When Hg3PSb (Pmm2) is calculated with PBEsol+D3(BJ), the density of states within about 0.2 eV of the Fermi level is 0.338 states/eV per atom.
When CuHfTiBi$_{3}$ (Pmm2, #25) is calculated with GGA-PBE, the density of states within about 0.2 eV of the Fermi level is 0.707 states/eV per atom.
When HfTi3TaN5 (R3m) is calculated with GGA-PBE, the density of states within about 0.2 eV of the Fermi level is 0.402 states/eV per atom.
We ran GGA-PBEsol on ScCu$_{2}$PS$_{2}$ (I4/mmm, #139) (using the YCu$_{2}$PS$_{2}$ cell parameters) and found that its density of states within about 0.2 eV of the Fermi level is 0.831 states/eV per atom.
When Pt2AuAg (P2/m) is calculated with GGA-PBE, the density of states within about 0.2 eV of the Fermi level is 0.521 states/eV per atom.
We ran TPSS on Na$_{2}$PbClF$_{6}$ (Fm$\bar{3}$m, #225) and found that its density of states within about 0.2 eV of the Fermi level is 0.824 states/eV per atom.
When Hf$_{2}$NbMoN$_{4}$ (P$\bar{6}$m2, #187) is calculated with DFT-LDA, the density of states within about 0.2 eV of the Fermi level is 0.428 states/eV per atom.
When an ultrathin sheet of Sn$_{2}$ZrTe$_{4}$Se$_{2}$ is calculated with rSCAN, the density of states within about 0.2 eV of the Fermi level is 0.254 states/eV per atom.
When BaZrAl4Ge4 (P2/m) (-1% biaxial strain in the (001) plane) is calculated with GGA-PBE, the density of states within about 0.2 eV of the Fermi level is 0.411 states/eV per atom and the mean in-plane stress, positive in tension is -0.877 GPa.
When Li$_{3}$Mg$_{5}$ (P3m1, #156) (using the Li$_{3}$Ag$_{5}$ cell parameters) is calculated with rSCAN, the density of states within about 0.2 eV of the Fermi level is 0.342 states/eV per atom.
We ran GGA-PBEsol on PrBi$_{2}$O$_{4}$I (P4/mmm, #123) (under 8 GPa pressure) and found that its density of states within about 0.2 eV of the Fermi level is 1.047 states/eV per atom, its spin polarisation near the Fermi level is 97.15 % and its largest spin moment on one atom is 1.744 μB.
We ran GGA-PBE on KZn2 (Fd-3m) (remark: doubtful) and found that its density of states within about 0.2 eV of the Fermi level is 0.539 states/eV per atom.
When BaPbSn2Se6 (P4/mmm) is calculated with GGA-PBE, the density of states within about 0.2 eV of the Fermi level is 0.406 states/eV per atom.
We ran r2SCAN+rVV10 on RuPdZnPb (P4mm, #99) (under biaxial strain of -1.6% in the (001) plane) and found that its density of states within about 0.2 eV of the Fermi level is 0.427 states/eV per atom, its mean Fermi velocity is 4.915 10⁵ m/s, its energy relative to the unstrained cell is 5.644 meV/atom and its mean in-plane stress, positive in tension is -3.515 GPa.
We ran AM05 on TaCo$_{2}$Al (P4/mmm, #123) and found that its density of states within about 0.2 eV of the Fermi level is 0.727 states/eV per atom and its mean Fermi velocity is 3.693 10⁵ m/s.
We ran LAK on HfGa (P$\bar{6}$m2, #187) and found that its density of states within about 0.2 eV of the Fermi level is 0.955 states/eV per atom and its mean Fermi velocity is 4.143 10⁵ m/s.
We ran revPBE on an ultrathin sheet of Nb$_{2}$S$_{3}$Se and found that its density of states within about 0.2 eV of the Fermi level is 0.825 states/eV per atom.
When Ba$_{2}$RuTaO$_{6}$ (P4/mmm, #123) (+3% biaxial strain parallel to (001), zero out-of-plane strain) is calculated with GGA-PBE, the density of states within about 0.2 eV of the Fermi level is 0.293 states/eV per atom, the spin polarisation near the Fermi level is -45.61 %, the largest spin moment on one atom is 0.978 μB, the energy relative to the unstrained cell is 27.02 meV/atom and the mean in-plane stress, positive in tension is 10.17 GPa.
We ran GGA-PBEsol on an ultrathin sheet of FeI$_{2}$ (+1% uniaxial strain along the shortest lattice vector) and found that its density of states within about 0.2 eV of the Fermi level is 1.141 states/eV per atom, its spin polarisation near the Fermi level is -98.01 %, its largest spin moment on one atom is 3.361 μB, its energy relative to the unstrained cell is 0.515 meV/atom and its uniaxial stress, positive in tension is 0.353 N/m.
We ran GGA-PBE on LaReSbBi (I4/mmm, #139) and found that its density of states within about 0.2 eV of the Fermi level is 0.763 states/eV per atom.
We ran GFN1-xTB (tight binding) on NbS$_{2}$ (P$\bar{3}$m1, #164) and found that its density of states within about 0.2 eV of the Fermi level is 1.103 states/eV per atom, its mean Fermi velocity is 2.107 10⁵ m/s, its shear modulus (Hill average) is 31.57 GPa, its Young's modulus (Hill average) is 83.71 GPa, its elastic constant C11 is 119.3 GPa and its elastic constant C12 is 41.13 GPa.
We ran GGA-PBEsol on CuSiSb2 (P4/mmm) (at 4 GPa) and found that its density of states within about 0.2 eV of the Fermi level is 0.484 states/eV per atom.
When Ga$_{2}$PSb (R3m, #160) (under 8 GPa pressure) is calculated with GGA-PBEsol, the density of states within about 0.2 eV of the Fermi level is 0.040 states/eV per atom.
We ran GGA-PBEsol on an ultrathin sheet of TaMoS$_{4}$ (+1% in-plane uniaxial strain perpendicular to the shortest lattice vector) and found that its density of states within about 0.2 eV of the Fermi level is 0.441 states/eV per atom, its energy relative to the unstrained cell is 0.919 meV/atom and its uniaxial stress, positive in tension is 1.138 N/m.